DFT results

At the r²SCAN level, Si on Zr's site in a stack of orthorhombic Hf0.5Zr0.5O2 between W(001) electrodes with 6.0 more O per nm² (sheet concentration 7.5×10¹³/cm², in orthorhombic Hf₀.₅Zr₀.₅O₂ at a position bonded to 7 oxygen atoms, 3.5 Å off the electrode's outermost atomic layer at interface 1) (remark: one site in one model; the defect moves or rebonds away from this site; includes a wider rearrangement of the stack; not checked against measurements) shows an E^f (electrode Fermi level, μ_Si from Si, μ_Zr from hcp Zr) of 3.89 eV.
At the HSE06 on r2SCAN geometries level, an O atom (bonded to 1 In, 1 Ga and 2 Zn; to 1 Ga and 2 Zn without the defect; 3.88 Å from the defect) at interstitial H (charge -1; as H on metal; nearest metals Zn at 1.6 Å, In at 1.9 Å, In at 3.0 Å, Zn at 3.3 Å and Zn at 3.3 Å) in a-In–Ga–Zn–O with cation ratio In:Ga:Zn = 2:2:1 (remark: such values missed their lab check; a learned potential made the glass; usually not the lowest form at this charge; includes a lasting rearrangement of the glass) shows a ¹⁷O C_Q of -2.86 MHz.
According to r2SCAN+rVV10 with PBEsol's Born charges and ε∞, perovskite SrTiO₃ with 2 substitutional Ta_Ti and 1 V_Sr in 8 formula units (most favorable arrangement found, cell and ions relaxed, space group P2, pseudo-cubic axes with a ≤ b ≤ c, monodomain fixed-strain response at 0 K) (remark: this method missed its lab check; the cell is polar, so this may be a frozen ferroelectric's response; omits the quantum motion that keeps real SrTiO3 non-polar) has a b-axis relative permittivity between −1 and +1 MV/cm of 158, an induced dipole moment per unit volume along b in a 1 MV/cm field of 13.92 μC/cm² and a stored energy density U under an electric field of 1 MV/cm along b of 5.40 J/cm³.
According to r2SCAN ΔSCF, the Al_Ga-Sn_Ga associate in InGaZnO₄ in #10 (Ga and Zn ordered in rows, charge +1, atom: Sn with 5 O at 1.98 to 2.12 Å, part of the defect) (remark: such values missed their lab check, which had only other elements) has a ΔE_B(Sn 3d) relative to Sn_Ga (q = +1) of 0.02 eV, an initial-state term of ΔE_B(Sn 3d) (reference: Sn on the Ga site, defect charge +1) of 0.01 eV and a final-state screening term in ΔE_B(Sn 3d) relative to Sn_Ga(q = +1) of 0.01 eV.
According to PBE0-D3(BJ)//ωB97X-D3(BJ), gaseous SnH2(tBu) (name: (tert-butyl)dihydridotin) (remark: not checked against measurements) has a vertical IP of 7.53 eV, an adiabatic ionization energy of 6.83 eV, a VEA of 1.17 eV, an adiabatic electron affinity of 1.77 eV and an anion vertical electron detachment energy (VEDE) of 2.14 eV.
According to optB88-vdW//rev-vdW-DF2, the reaction Ni(iPr-dad)2(g) + 2 SiH4(g) → NiSi2(s) + 4 CH3CN(g) + 4 C2H4(g) + 6 H2(g) (iPr-dad: 1,4-diisopropyl-1,4-diazabutadiene) (remark: this method missed its lab check, putting depositions too far uphill) has a ΔE_rxn (electronic) of 5.94 eV, a Gibbs reaction energy at 200 °C, all gases at 1 bar each of -3.23 eV, a Gibbs reaction energy at 300 °C, all gases at 1 bar each of -4.88 eV and a Gibbs reaction energy at 400 °C, all gases at 1 bar each of -6.54 eV.
According to optB88-vdW//rev-vdW-DF2, the reaction C6H6* → cyclo[CCHCHCHCHCH]* + H* on Al-terminated Al3Ti(110) (remark: not checked against measurements) has a Δ_rE for separately adsorbed species of 0.48 eV.
According to DD-RSH-CAM, Nb on Hf's site in 1T-HfS2 in P-3m1 (remark: this method missed its lab check) has an upper limit of the stable charge-state range of 1 e and a lower end of the stable charge-state range of -1 e.
According to ωB97M-V//ωB97X-D3(BJ), the gas-phase dissociation SiMe2Br⁻ → SiMe2⁻ + Br (remark: not checked against measurements) has an energy of dissociation at 0 K of 4.34 eV.
At the PBEsol on HSE06 geometries level, Ti on Si's site next to a vacancy of N in β-Si3N4 in P63/m (charge 0, spin 1/2, on the N site with 3 Si at a mean 1.73 Å, about Cs symmetry) shows a total spin population on the N atoms of 0.20 electrons, a total spin population on the Si atoms of 0.27 electrons and a total spin population on the Ti atoms of 0.53 electrons.
According to CCSD(T)//ωB97X-D3(BJ), gaseous PHF (name: fluorohydridophosphorus) (remark: not checked against measurements) has a vertical IP of 9.46 eV, an adiabatic ionization energy of 9.33 eV, a VEA of 0.90 eV, an adiabatic electron affinity of 1.02 eV and an anion vertical electron detachment energy (VEDE) of 1.13 eV.
At the rev-vdW-DF2//PBE0-D3(BJ) level, the gas-phase reaction Mo(C6H6)(CO)3 → Mo(C6H6)(CO)2 + CO (remark: the same calculation in ωB97M-V missed its lab check) shows a ΔH_298K of reaction of 235.2 kJ mol⁻¹.
At the ωB97M-V/SMD//B3LYP-D4 level, the solute GeH₂(OH)-GeH₃ in liquid H2O (reactant, before attack at the bond written as a dash) shows a Ge–Ge(leaving group) Wiberg bond index of 0.96, an IAO partial charge of the central Ge of 0.71 e, an IAO partial charge of the leaving germanium atom of 0.25 e, an ε_HOMO of -9.608 eV and a lowest unoccupied molecular orbital (LUMO) energy (state may be diffuse) of 1.107 eV.
According to r2SCAN-D4//ωB97X-D3(BJ), gas-phase dissociative attachment (e + Pt(C₂H₄)(CO)₂ → C₂H₄ + Pt(CO)₂⁻) (remark: not checked against measurements) has a thermochemical threshold E_th(0 K) of 0.07 eV.
At the scalar-relativistic r2SCAN level, an isolated pair of neutral Na and Ba atoms (lowest electronic state found, relative to the separate atoms) (remark: not checked against measurements) shows a potential energy of interaction with the atoms 0.2 Å apart of 10678.3 eV, a potential energy of interaction with the atoms 0.25 Å apart of 6582.7 eV, a potential energy of interaction with the atoms 0.3 Å apart of 4377.0 eV, a potential energy of interaction with the atoms 0.35 Å apart of 3035.5 eV, a potential energy of interaction with the atoms 0.4 Å apart of 2143.3 eV and a potential energy of interaction with the atoms 0.45 Å apart of 1549.8 eV.
At the RPBE//rev-vdW-DF2 level, the reaction Si2Cl6* → 2 SiCl3* on Ni/Si-terminated NiSi(111) precovered with 2.6 Si per nm² (1.16 nm² cell) (remark: only an estimate, as no saddle converged; the clean surface's value is doubtful; it binds differently on the clean surface) shows an E_TS(covered) − E_TS(clean), both relative to the gas phase of 0.40 eV.
According to r2SCAN+rVV10, polar orthorhombic (Pca21) HfO2 with Gd on 12.5% of the cation sites and Ta on 12.5% of the cation sites (stress-free, one quasi-random Hf24Gd4Ta4O64 cell, single domain, axis 1 the long one and 3 along the polarization as counted from fluorite) (remark: not checked against measurements) has a piezoelectric modulus d33 of -3.0 pm/V, a piezoelectric modulus d31 of -3.8 pm/V, a piezoelectric modulus d32 of -1.7 pm/V, a piezoelectric modulus d15 of -3.1 pm/V, a piezoelectric modulus d24 of 8.1 pm/V and an effective piezoelectric coefficient d33,f of a clamped film along c of -4.67 pm/V.
At the B2GP-PLYP-D3(BJ)//ωB97X-D3(BJ) level, the gas-phase dissociative ionization e⁻ + SbCl2(OEt) → SbCl(OEt)⁺ + Cl + 2 e⁻ (remark: not checked against measurements) shows a thermochemical threshold E_th(0 K) of 10.96 eV.
At the GGA-PBEsol level, a pseudomorphic Cu film on fcc Co(110) (remark: the same calculation in r2SCAN+rVV10 missed its lab check on wetting; the program warned about an electronic state) shows an energy per atom for the first ML to go subsurface, under the outermost substrate layer of 0.66 eV.
According to r2SCAN+rVV10 on rev-vdW-DF2 geometries, an ordered monolayer of the thiol C4H10S (R-SH → RS* + ½ H2, R = butyl) on bare Mo(110) surface (4.77 molecules per square nanometre, with 1 in the computational cell) (remark: this kind of calculation missed its lab check; such changes were mostly too negative) has a work function shift relative to the uncoated surface of -2.31 eV.
At the r2SCAN+rVV10 level, a freestanding HfO₂ membrane with (010) faces and 6 cation layers, derived from the antipolar orthorhombic Pbca polymorph (ε_∥ = -3% (biaxial), both faces clean, (hkl) in the 10.0 × 5.2 × 5.0 Å setting) (remark: not checked against measurements) shows a bulk stress σ_xx at the same strain (x along the 4.89 Å in-plane cell edge, tension positive) of -13.15 GPa, an in-plane stress σ orthogonal to the 4.89 Å cell vector (bulk reference at the same strain, + tensile, − compressive) of -12.05 GPa, an unsigned in-plane shear stress of the strain-matched bulk in the direction of the 4.89 Å cell edge of 0.01 GPa, a longitudinal surface stress along the 4.89 Å edge of the surface cell (negative if compressive) of 1.79 N/m, a surface stress f_⊥ (perpendicular to the 4.89 Å cell edge, positive for tension) of 1.36 N/m and an abs. shear surface stress (along the 4.89 Å cell axis) of 0.02 N/m.
According to GGA-PBEsol, a lone Rh adatom on an In-doped Rh(111) surface (1/4 of top-layer sites substituted) (remark: the added element's arrangement is assumed) has a distance to the closest Rh atom at the transition state for the easiest surface hop of 2.32 Å, a perpendicular height at the transition state for the most favourable hop, referenced to the clean surface's highest atom of 1.54 Å, a q_Bader(TS), lowest-barrier hop of -0.13 e and an abs(m_s) of the adatom from Hirshfeld partitioning, saddle point of the lowest-barrier hop of 0.00 μB.
At the HSE06 on r2SCAN+rVV10 geometries level, HfO₂:Ni (9.38 cat%) in the monoclinic P21/c phase with compensating V_O on 4.69% of sites (zero external stress, random alloy modelled by one Hf₂₉Ni₃O₆₁ SQS) (remark: not checked against measurements) shows a relative energy (polar Pca2_1 phase = 0) of -56.4 meV per formula unit.
According to r2SCAN+rVV10, an isolated Ru adatom on Cu(111) with 25% Sn in the top layer (remark: not checked against measurements; functionals disagree on its spin; the added element's arrangement is assumed) has an E_a for hopping along the fast-diffusion direction of 0.492 eV and an energy barrier for the exchange mechanism with a surface atom of 1.038 eV.